First-principles data

Formula, Space group, System, Functional, Remark, Result
Cs2MnBr6, "Fm-3m, cubic", -, EV93, -, magnetic moment 0.33 Bohr magnetons per atom
(110)-oriented Sr2ZnPAs surface, "Cmc2_1, orthorhombic", 8.2-Å-thick slab, optB88-vdW, -, ionisation energy 3.24 eV
PtSTe, P21/m, "(010) surface, 13.6 Å film", MACE-MPA-0 (machine-learned potential), -, surface energy σ 0.83 J/m^2
(10-10)-oriented FeCo3Pd2 surface, "P-3m1, trigonal", 6.8-Å-thick slab, r2SCAN+rVV10, -, density of electronic states g(E) within roughly 0.2 eV on either side of the Fermi level 0.711 states/eV per atom; spin polarization P close to the Fermi level -65.19 %; largest on-site spin moment 3.014 μB
ZnWS4, C2/c, -, rev-vdW-DF2, -, volume 21.8 Å³/atom
Cu8Si3Ge, I4mm, -, HSE06, doubtful: it includes the strain energy of another functional's geometry, formation energy per atom 0.08 eV atom⁻¹
(110)-oriented Ca2Ti2SnO8 surface, "C2/m, monoclinic", 10.5-Å-thick slab, PBEsol, -, ionisation energy 6.19 eV
2H-niobium disulphide, -, "Mn_Nb defect, 1 out of 8", rVV10, "doubtful: the cells may be in different spin or electronic states, so their differences needn't come from the stated change", density of electronic states g(E) within roughly 0.4 eV on either side of the Fermi level 0.586 states/eV per atom; spin polarization P close to the Fermi level -16.78 %; net spin magnetic moment per cell 1.223 μB
Ta2Ti3NbW8Cr2, "Pm, monoclinic", -, r2SCAN, -, formation energy per atom 0.07 eV atom⁻¹
(101)-oriented Ba3In2O4S2 surface, "I4/mmm, tetragonal", 8.4-Å-thick slab, HSE06, -, surface energy σ 0.70 J/m^2
Rb4In2S5, "P-1, triclinic", "Tl_In defect (site 2 of 2), 1 out of 8", r2SCAN, -, energy of substitution 1.50 eV
Zr3Pt4Sb4, "I-42m, tetragonal", "neutral Zr_Sb defect (4-fold site), 33 atoms per supercell, pure elements as reference", MS-B86bl, doubtful: it includes the strain energy of another functional's geometry, defect formation energy 1.86 eV
Cs2Rb2Cd4Sb3As, I4mm, -, PBEsol, -, density of electronic states g(E) within roughly 0.4 eV on either side of the Fermi level 0.106 states/eV per atom; isotropic shear modulus μ (Hill approximation) 11.39 GPa; VRH-averaged elastic modulus E 28.80 GPa; highest Gamma-point phonon wavenumber of the calculated cell 152.4 1/cm; mixing enthalpy with respect to P4mm CsRbCd2Sb2 and P4mm CsRbCd2As2 7.909 meV per atom; isotropic Poisson ratio (VRH) 0.264
InGaSTe, P-3m1, "sheet, 3 layers", rVV10, -, theoretical band gap 0.00 eV
Sc2Te3, R-3, "(11-20) surface, 7.0 Å film", r2SCAN, -, ionisation energy 5.84 eV
AgIn2, "Fm-3m, cubic", "neutral V_In defect, supercell size: 24 atoms", MS-PBEl, -, density of electronic states g(E) within roughly 0.4 eV on either side of the Fermi level 0.362 states/eV per atom
YPd5Al2, Fmmm, "Sn substituting for Al, 1 in 8", HSE06, -, density of electronic states g(E) within roughly 0.4 eV on either side of the Fermi level 0.200 states/eV per atom
MgZn2HgSSe3, "Pm, monoclinic", -, PBEsol, -, calculated density 5.405 g cm⁻³; mean nearest-neighbour distance 2.436 angstrom; unit-cell parameter a 6.691 angstrom; b 4.046 angstrom; unit cell dimension c 7.088 angstrom; angle between the a and c axes of the conventional cell 90.20 °
V4Co5Pd, "Cm, monoclinic", -, r2SCAN, doubtful, theoretical band gap 0.00 eV
(110)-oriented MnCo5 surface, "P4/mmm, tetragonal", 5.2-Å-thick slab, r2SCAN, -, work function φ 4.31 eV
Pd3Ag, P63/mmc, "(0001) surface, 4.6 Å film", vdW-DF-cx, -, work function φ 5.21 eV
Ti2Ni2Ag, "P4/mbm, tetragonal", "Ta_Ti defect, 1 out of 12", r2SCAN, -, unit-cell parameter a 6.929 angstrom; unit cell dimension c 2.951 angstrom; avg. dopant–NN distance (6 neighbors) 2.536 angstrom; relative change in mean atomic volume 0.423 %
(11-20)-oriented ZrTa2NbN4 surface, "P-6m2, hexagonal", 7.5-Å-thick slab, vdW-DF3-opt1, -, work function φ 4.14 eV
Sc3Ru2Al, "P4/mmm, tetragonal", -, r2SCAN+SOC, -, volume 17.4 Å³/atom